r2SCAN+rVV10 predicts that RhS8Sb3 (R-3m) (T = 300 K) has a median speed of heat-carrying phonons along the lowest-κ direction of 1.4 km/s and a median relaxation time of heat-carrying phonons along the lowest-κ direction of 65 ps.